{"formula": "monoclinic ZrO2", "case": "niobium-for-zirconium substitution paired with a chlorine-for-oxygen substitution, charge +1, spin 1/2, on the O site with 3 Zr at a mean 2.09 Å, about C1 symmetry, nucleus: O with 1 Nb at 2.03 Å and 3 Zr at 2.16 to 2.29 Å, 2.03 Å from the atom with the most spin", "xc": "HSE06", "¹⁷O principal hyperfine coupling constant (smallest in magnitude) [MHz]": 5.89, "principal component of A(¹⁷O) with the second-largest magnitude [MHz]": 7.27, "principal component of A(¹⁷O) with the largest absolute value [MHz]": -17.6, "core-polarization contribution to the ¹⁷O isotropic hyperfine coupling constant [MHz]": 4.61}
{"formula": "monoclinic HfO2", "sg": "P2_1/c", "case": "interstitial copper atom paired with a lanthanum-for-hafnium substitution, charge -1, spin 1/2, about C1 symmetry, nucleus: O with 4 Hf at 2.10 to 2.26 Å, 2.88 Å from the atom with the most spin", "xc": "HSE06", "remark": "this charge is never the stable one", "¹⁷O principal hyperfine coupling constant (smallest in magnitude) [MHz]": -8.33, "principal component of A(¹⁷O) with the second-largest magnitude [MHz]": -8.45, "principal component of A(¹⁷O) with the largest absolute value [MHz]": -31.3, "core-polarization contribution to the ¹⁷O isotropic hyperfine coupling constant [MHz]": 5.68}
{"formula": "alpha-Al2O3", "sg": "R-3c", "case": "cadmium-for-aluminum substitution, charge 0, spin 1/2, about C1 symmetry, nucleus: O with 3 Al at 1.81 to 1.92 Å and 1 Cd at 2.05 Å, 2.81 Å from the atom with the most spin", "xc": "HSE06", "¹⁷O principal hyperfine coupling constant (smallest in magnitude) [MHz]": 4.51, "principal component of A(¹⁷O) with the second-largest magnitude [MHz]": 4.60, "principal component of A(¹⁷O) with the largest absolute value [MHz]": -28.4, "core-polarization contribution to the ¹⁷O isotropic hyperfine coupling constant [MHz]": 8.94}